Substitutional Ir on the Si site in β-Si₃N₄ (space group P6₃/m) (net spin moment: 1 μB for charge -4, 0 μB for charge -5) was studied in DD-r2SCAN (remark: an unsure charge correction; such values missed their lab check), where its vertical photoionization energy (electron release from charge -5) equals 1.64 eV and its vertical emission energy if radiative (hole capture at charge -5) equals 5.31 eV.

Within RPBE//rev-vdW-DF2, SiOC(CF₃)(CHC(CF₃)(O)) on Cu(111) (remark: the same calculation in rev-vdW-DF2 missed its lab check; some starts fell apart, so it may be short-lived) is found to have a formation energy (against H2O(g), CH4(g), SiH4(g), HF(g) and H2(g)) of 12.84 eV.